1. tetragonal ordered Mg₀.₂Zn₀.₈S (space group I-4): r2SCAN+rVV10 formation energy from the elements -1.10 eV/atom
2. rhombohedral YBiO₃ (space group R3c), Sᵢ defect: the study of a defect (r2SCAN, against HSE06's band edges) defect formation energy at mid-gap under the most favorable growth conditions 2.98 eV, interstitial E_f at EF = Eg/2 (elemental chemical potential) 2.23 eV
3. tetragonal Ta₂Te (space group P4/nmm): r2SCAN+rVV10 surface energy for the energetically favored orientation and termination 0.26 J/m^2, work function ϕ of the energetically favoured termination of the easiest-to-form crystal face 3.79 eV
4. Ni15PdAl4 (space group P4/mmm): r2SCAN calculated electronic band gap 0.00 eV
5. GdRu2B2 (space group Fddd), (110) surface: r2SCAN surface formation energy 2.01 J/m^2
6. hexagonal WCo (space group P6₃/mmc), (10-12) surface, spin-paired calculation: PBEsol surface formation energy 3.64 J/m^2
7. orthorhombic LaPdCd₂ (space group Cmcm), (0 1 0) surface: r2SCAN E_vac − EF 2.99 eV
8. tetragonal tantalum phosphide (space group I4₁md), Heᵢ defect: r2SCAN E_bind (single He interstitial) -4.19 eV, change in cell volume induced by one extra helium atom 6.1 Å³, Δμ_tot of the cell upon incorporation of a single He atom 0.00 μ_B
9. orthorhombic lead zirconate (space group Amm2): a fit to the RPA's screening (on r2SCAN's bands) screening parameter μ 1.36 Å⁻¹
10. orthorhombic Zr₂TiN (space group Immm), (1 0 5) surface: r2SCAN surface formation energy 1.90 J/m^2
11. tetragonal Ga₂SnTe (space group I-42d): r2SCAN formation energy of the most stable exchange antisite pair 0.43 eV
12. Cu2CdSnTe2Se2 (space group Fmm2), neutral Te vacancy, Te-rich: r2SCAN+rVV10 defect formation enthalpy ΔHf 1.49 eV
13. tetragonal MgGa₂SnAs₄ (space group I-4), (1 2 1) surface: r2SCAN+rVV10 surface formation energy 0.84 J/m^2
14. IrNb9S20 (space group P-1): r2SCAN+rVV10 shear modulus of elasticity 29 GPa, E 72 GPa
15. tetragonal Bi₂ZnO₆ (space group P4₂/mnm): r2SCAN theoretical density 8.35 g/cm^3, cohesive energy per atom 3.62 eV/atom, DOS at EF 0.037 per eV per atom
16. rhombohedral Sc₃Ni₂ (space group R-3): r2SCAN transport spin polarization (negative if minority spins dominate) 0.00 %, lowest plasma frequency ωp along any direction 1.61 eV, largest principal value of the plasma frequency tensor 1.98 eV, resistivity scaling figure of merit ρ0 × λ 22.7 10⁻¹⁶ Ω m², product of bulk resistivity and mean free path along the most favourable axis 17.8 10⁻¹⁶ Ω m², worst-axis ρλ product 26.3 10⁻¹⁶ Ω m²
17. WGa15Ge4Sb8Te4 (space group Cm): HSE06 calculated electronic band gap 0.37 eV
18. orthorhombic LaYO3 (space group Pnma): HSE06 mean atomic volume 15.2 Å³ per atom
19. orthorhombic V₂₀FeSi₄C₇ (space group Cmm2): r2SCAN formation energy from the elements -0.51 eV/atom
20. La2MgAl3 (space group R-3m), (11-20) surface: r2SCAN+rVV10 surface formation energy 1.28 J/m^2
21. tetragonal InPaO₄ (space group I4₁/amd): r2SCAN mean atomic volume 12.4 Å³ per atom
22. PrRu2B (space group Pnma), (001) surface: RPBE adsorption energy of intact N₂ (RPBE) -0.53 eV
23. MnP-type NiSi (space group Pnma), (011) surface: r2SCAN (remark: on (011), with the saddle 0.13 eV below the gas) energy barrier for dissociating gaseous H₂O on the surface (r²SCAN) 0.00 eV
24. ZrAl4C4 (space group P-3m1): r2SCAN theoretical density 3.87 g/cm^3, signed distance to the hull of all other phases (positive above) 18 meV/atom, cohesive energy per atom 6.01 eV/atom, DOS at EF 0.14 per eV per atom
25. Zr4BN3 (space group Pm-3m), (100) surface: r2SCAN molecular N₂ adsorption energy (DFT, r2SCAN) -0.34 eV
26. tetragonal BaNi₂As₂ (space group I4/mmm), (1 0 3) surface, slab: large: RPBE E_ads(F) from RPBE -1.512 eV
27. tetragonal Sc₅GaS₄ (space group I4/m): r2SCAN+rVV10 bulk modulus 98 GPa
28. orthorhombic ScZr₂N₃ (space group Immm): r2SCAN theoretical density 6.31 g/cm^3, signed distance to the hull of all other phases (positive above) 2 meV/atom, cohesive energy per atom 7.01 eV/atom, DOS at EF 0.26 per eV per atom
29. monoclinic Na₂TiO₃ (space group C2/c): r2SCAN net magnetization 0.00 μ_B/atom
30. CdZnGe2P4 (space group I-4), Ga on Ge's site: a hydrogen-like model (on r2SCAN's band mass) (remark: a hydrogen-like estimate) deepest defect transition level, from the nearer of the VBM and CBM 0.03 eV, energy of the defect's acceptor level (E_VBM = 0) 0.03 eV
31. tetragonal tantalum borate (space group I4₁/amd): HSE06 calculated smallest direct band-gap energy Eg,dir 5.30 eV, theoretical density 8.04 g/cm^3, signed distance to the hull of all other phases (positive above) -56 meV/atom; vs experiment: density = 7.86 g/cm³ (behierite)
32. 9R perovskite barium metasilicate: an estimate of Ce³⁺'s light (r2SCAN+U ΔSCF and a learned potential's force constants) estimated Ce³⁺ Stokes shift 0.55 eV, estimated bandwidth of each component of the Ce³⁺ emission doublet at room temperature 297 meV